PBEsol predicts that tetragonal Ga₂GeSe (space group I4̄2d) (external pressure of 6 GPa) has an atomic volume of 21.7 Å³ per atom.